Simulation summary

HISS run on Si dangling bond (backed by two O and one Si) with B in place of the Si near the interface of SiO2 on Si(111), at a depth of 1.4 Å in amorphous SiO₂ from interface 1 (remark: one site in one model; one charge is only metastable; includes a wider rearrangement of the stack; its depth differs with its charge; the same calculation in HSE06 missed its lab check) finished: E(+2/0) − EV, with EV of Si = -0.70 eV
HISS run on an O vacancy near the interface of HfO2/SiO2 on Si(001), 1.8 Å into the amorphous HfO2 from interface 3, the second interface of SiO2 with HfO2, at a site bonded to 3 Hf (remark: one site in one model; a lower structure may be missing; the same calculation in HSE06 missed its lab check) finished: E(+2/+1) − EV, with EV of Si = 1.02 eV
HISS run on interstitial H near the interface of Si2N2O on Si(001), 8.4 Å into the Si from interface 1, bonded to 2 Si at charge +1, bonded to 1 Si at charge -1 (remark: one site in one model; a metastable level in HSE06; the same calculation in HSE06 missed its lab check) finished: E(+1/0) − EV, with EV of Si = 1.24 eV, E(0/-1) − EV, with EV of Si = 0.99 eV
HISS run on interstitial H near the Si₃N₄/Si(111) interface, 2.4 Å into the Si from interface 1, bonded to 1 Si at charge +1, bonded to 1 Si at charge -1 (remark: one site in one model; one charge is only metastable; the same calculation in HSE06 missed its lab check) finished: E(+1/0) − EV, with EV of Si = 1.91 eV, E(+1/-1) − EV, with EV of Si = 1.59 eV
HISS run on interstitial O near the interface of Al2O3 on Si(001), 1.9 Å into the Si from interface 2, the lower (001) face of Si against Al2O3, bonded to 2 Si at charge 0, bonded to 2 Si at charge -2 (remark: one site in one model; a metastable level in HSE06; its rebonding leaves an atom further out short of a bond; its depth differs with its charge; the same calculation in HSE06 missed its lab check) finished: E(0/-1) − EV, with EV of Si = 1.40 eV
HISS run on Hf on Si's site near the interface of HfO2 on Si(001), 1.3 Å into the Si from interface 2, the lower (001) face of Si against HfO2, at a site bonded to 4 Si (remark: one site in one model; a metastable level in HSE06; includes a wider rearrangement of the stack; its depth differs with its charge) finished: E(+1/0) − EV, with EV of Si = 0.19 eV
hybrid DFT (HSE06) run on interstitial Si near the interface of Si4O5N2 on Si(001), 0.3 Å into the amorphous Si4O5N2 from interface 1, bonded to 1 N + 3 Si at charge +2, bonded to 1 O + 2 Si at charge -2 (remark: one site in one model; one charge is only metastable; includes a wider rearrangement of the stack; the defect moves or rebonds away from this site; not converged with the cell's size; this method missed its lab check) finished: E(+2/0) − EV, with EV of Si = -0.44 eV, (+2/0) charge transition level below the CBM of Si = 1.56 eV, Fermi level above the amorphous Si₄O₅N₂ VBM at which charge states +2 and 0 have equal formation energy = 2.05 eV, depth of the (+2/0) defect level below the conduction band edge of amorphous Si₄O₅N₂ = 3.96 eV, E(+1/0) − EV, with EV of Si = -1.15 eV, (+1/0) charge transition level below the CBM of Si = 2.28 eV
HISS run on H interstitial near the interfaces of ZrO₂ on SiO₂ on Si(001), 0.7 Å into a-SiO₂ from interface 2 (first SiO₂-ZrO₂ interface), bonded to 1 O for q = +1, to 1 Zr for q = -1 (remark: one site in one model; one charge is only metastable; the H stays a proton, with its electrons on the stack's own atoms; the same calculation in HSE06 missed its lab check) finished: E(+1/0) − EV, with EV of Si = 2.83 eV
hybrid DFT (HSE06) run on Pt on Si's site near the interface of pseudomorphic Si0.75Ge0.25 on Si(001), depth 1.9 Å in Si (interface 1), site coordinated by 4 Si (remark: one site in one model) finished: E(0/-1) − EV, with EV of Si = 0.89 eV, (0/-1) charge transition level below the CBM of Si = 0.23 eV
HISS run on interstitial O near the interface of Hf0.5Zr0.5O2/SiO2 on Si(001), 1.5 Å into the amorphous SiO2 from interface 3, the second interface of SiO2 with Hf0.5Zr0.5O2, bonded to 1 O + 1 Si at charge 0, bonded to 2 Si at charge -2 (remark: one site in one model; one charge is only metastable; not converged with the cell's size; the same calculation in HSE06 missed its lab check) finished: E(0/-2) − EV, with EV of Si = -0.62 eV, E(-1/-2) − EV, with EV of Si = -1.28 eV